Simulation summary

Task: estimate the r2SCAN+rVV10 result for a neutral vacant At site in MnAt<sub>2</sub> (C2/m, no. 12) (36-atom cell) (remark: doubtful).
Answer: net spin magnetic moment per cell 0.167 μ_B and largest single-site spin moment (m<sub>max</sub>) 4.626 μ_B

Q: What does LDA+U give for Rh incorporated on the Cu sublattice in delafossite CuGaO<sub>2</sub> (14.3% Rh) (remark: doubtful)?
A: The net spin magnetic moment per cell is 0.128 μ_B and the largest single-site spin moment (m<sub>max</sub>) is 0.117 μ_B.

Task: estimate the PBEsol result for Cd incorporated on the Bi sublattice in MnBi<sub>2</sub>S<sub>4</sub> (I4<sub>1</sub>/amd, no. 141) (1 in 8) (remark: doubtful).
Answer: net spin magnetic moment per cell 0.069 μ_B and largest single-site spin moment (m<sub>max</sub>) 3.862 μ_B

Task: estimate the DD-r2SCANH result for As incorporated on the Se sublattice in ordered WSe<sub>0.5</sub>Te<sub>1.5</sub> (P-3m1, no. 164) (1 in 8) (remark: doubtful).
Answer: net spin magnetic moment per cell 0.500 μ_B and largest single-site spin moment (m<sub>max</sub>) 0.090 μ_B

Q: What does Hartree-Fock give for the neutral H interstitial in Ga<sub>4</sub>BAs<sub>3</sub>Sb<sub>2</sub> (R3m, no. 160) (40-atom cell) (remark: doubtful)?
A: The net spin magnetic moment per cell is 1 μ_B and the largest single-site spin moment (m<sub>max</sub>) is 0.261 μ_B.

Task: estimate the r2SCAN result for a neutral vacant N site in CuH<sub>3</sub>NCl (I2<sub>1</sub>3, no. 199) (48-atom cell).
Answer: net spin magnetic moment per cell 1 μ_B and largest single-site spin moment (m<sub>max</sub>) 0.134 μ_B

Task: estimate the PBEsol result for Ru incorporated on the Co sublattice (site 1 of 3) in Co<sub>3</sub>NiAl<sub>3</sub> (R3m, no. 160) (8.33% Ru) (remark: doubtful).
Answer: net spin magnetic moment per cell 12.89 μ_B

Task: estimate the LDA result for a neutral vacant P site (next to 3 Ga and 1 In) in InGa<sub>5</sub>P<sub>3</sub>As<sub>3</sub> (Pmm2, no. 25) (24-atom cell) (remark: doubtful).
Answer: net spin magnetic moment per cell 0.003 μ_B and largest single-site spin moment (m<sub>max</sub>) 0.000 μ_B